{"formula": "Al2Ni", "sg": "No. 189", "xc": "HSE03", "D(E) averaged from about 0.2 eV below to about 0.2 eV above EF [states/eV per atom]": 0.315}
{"formula": "B19 IrW", "sg": "No. 51", "case": "biaxially strained by +1.5% in the (100) plane", "xc": "r2SCAN", "D(E) averaged from about 0.2 eV below to about 0.2 eV above EF [states/eV per atom]": 0.627, "mean Fermi velocity ⟨vF⟩ [10⁵ m/s]": 5.656, "elastic strain energy [meV/atom]": 13.89, "mean in-plane stress σ∥ (positive = tensile) [GPa]": 9.592}
{"formula": "Ga2B2NAs3", "sg": "Cm", "xc": "r²SCAN-L", "D(E) averaged from about 0.2 eV below to about 0.2 eV above EF [states/eV per atom]": 0.085}
{"formula": "Al5P2As2Bi", "sg": "R3m", "case": "-1.5% biaxial strain in the (0001) plane, other dimensions held", "xc": "r²SCAN+SOC", "D(E) averaged from about 0.2 eV below to about 0.2 eV above EF [states/eV per atom]": 0.071}
{"formula": "Ag3Ni2Rh", "sg": "No. 123", "xc": "PBEsol+SOC", "D(E) averaged from about 0.2 eV below to about 0.2 eV above EF [states/eV per atom]": 1.405, "maximum site-projected spin moment [μB]": 0.546, "max. abs. orbital moment on a single atom [μB]": 0.056}
{"formula": "YPdCu4", "sg": "R3m", "case": "on the lattice of YPdAu4", "xc": "r2SCAN", "D(E) averaged from about 0.2 eV below to about 0.2 eV above EF [states/eV per atom]": 0.502}
{"formula": "Zn2RuZr", "sg": "No. 123", "case": "constrained to the ZrRuAu2 lattice", "xc": "vdW-DF-cx", "D(E) averaged from about 0.2 eV below to about 0.2 eV above EF [states/eV per atom]": 0.698}
{"formula": "WV", "sg": "No. 67", "xc": "LAK", "D(E) averaged from about 0.2 eV below to about 0.2 eV above EF [states/eV per atom]": 0.780, "mean Fermi velocity ⟨vF⟩ [10⁵ m/s]": 4.658}
{"formula": "AlGaNbTi", "sg": "No. 47", "case": "(100) biaxial strain, ε∥ = +2%, ε⊥ = 0", "xc": "AM05", "D(E) averaged from about 0.2 eV below to about 0.2 eV above EF [states/eV per atom]": 0.592, "mean Fermi velocity ⟨vF⟩ [10⁵ m/s]": 4.613}
{"formula": "RuNb5", "sg": "No. 123", "case": "uniaxial strain ∥ [100]: -0.8%", "xc": "WC", "D(E) averaged from about 0.2 eV below to about 0.2 eV above EF [states/eV per atom]": 0.800}
{"formula": "ScGe", "sg": "Cmcm", "xc": "WC", "D(E) averaged from about 0.2 eV below to about 0.2 eV above EF [states/eV per atom]": 0.504, "mean Fermi velocity ⟨vF⟩ [10⁵ m/s]": 4.474}
{"formula": "Al2CaSb2", "sg": "No. 166", "xc": "vdW-DF3-opt2", "D(E) averaged from about 0.2 eV below to about 0.2 eV above EF [states/eV per atom]": 0.043}
{"formula": "Ni5Al3", "sg": "Cmmm", "case": "+3% biaxial strain in the (010) plane, other dimensions held", "xc": "OFR2", "D(E) averaged from about 0.2 eV below to about 0.2 eV above EF [states/eV per atom]": 0.496, "elastic strain energy [meV/atom]": 23.17, "mean in-plane stress σ∥ (positive = tensile) [GPa]": 10.61}
{"formula": "Al2CuMo3", "sg": "No. 10", "xc": "LDA", "D(E) averaged from about 0.2 eV below to about 0.2 eV above EF [states/eV per atom]": 0.549}
{"formula": "CsCl-type AgLa", "xc": "HSE06", "D(E) averaged from about 0.2 eV below to about 0.2 eV above EF [states/eV per atom]": 0.643, "mean Fermi velocity ⟨vF⟩ [10⁵ m/s]": 6.406}
{"formula": "BaNaRb2F6", "sg": "No. 225", "xc": "mBEEF", "remark": "doubtful: the average over energy may be far from the value at the Fermi level itself, and can even change the other way", "D(E) averaged from about 0.2 eV below to about 0.2 eV above EF [states/eV per atom]": 1.375}